Calculated properties

formula  system  theory  remark  Ga 1s XPS binding energy shift (initial-state approximation) referenced to the mean of all Ga sites in the defect-free film [eV]  initial-state Ga 1s core-level shift (CLS) from the same atom's binding energy in the pristine structure [eV]
amorphous InGaZnO4 of low density (4.75 g/cm³)  Ga atom (with a share of the trapped electrons; neighbours O at 1.89, 1.90 and 1.91 Å; nearest metal Zn at 2.49 Å; 3.44 Å from the defect) at interstitial H (charge -1; as a hydroxyl; nearest metals In at 2.5 Å, Zn at 2.6 Å, In at 2.8 Å, Zn at 2.8 Å and Zn at 2.8 Å)  r2SCAN  not checked against measurements; a learned potential made the glass; metals trap two of the electrons, and in HSE06 such forms are almost never as stable as charge +1; includes a lasting rearrangement of the glass; without the cell's charged background, about 0.2 eV higher per unit of positive charge; with the core hole its sign may differ  -0.49  -0.86